We ran r2SCAN+rVV10 on CdMgTeS (space group No. 156) and found that its formation energy per atom is -0.96 eV atom⁻¹. When NiMgP (space group No. 62) is calculated with r2SCAN, the formation energy per atom is -0.65 eV atom⁻¹. When Ba2Ag2Sn (space group Immm) is calculated with r2SCAN, the formation energy per atom is -0.49 eV atom⁻¹. When YSc3O6 (space group P21/m) is calculated with r2SCAN, the formation energy per atom is -3.82 eV atom⁻¹. When Al3Pd2Gd (space group No. 191) is calculated with r2SCAN, the formation energy per atom is -0.88 eV atom⁻¹. We ran r2SCAN+U on V4NiCuO12 (space group No. 2) and found that its formation energy per atom is -2.04 eV atom⁻¹. When Sn2Rh3 (space group No. 164) is calculated with r2SCAN, the formation energy per atom is -0.34 eV atom⁻¹. When BiZnAs (space group No. 1) is calculated with r2SCAN+rVV10, the formation energy per atom is 0.08 eV atom⁻¹. When AlGaBaO4 (space group No. 5) is calculated with HSE06, the formation energy per atom is -2.73 eV atom⁻¹. When lithium calcium germanate (space group No. 121) is calculated with r2SCAN+rVV10, the formation energy per atom is -2.49 eV atom⁻¹. We ran HSE06 on Ag4TeS5 (space group No. 87) and found that its formation energy per atom is 0.06 eV atom⁻¹. When Ni3Li2F8 (space group No. 212) is calculated with r2SCAN+U, the formation energy per atom is -2.54 eV atom⁻¹.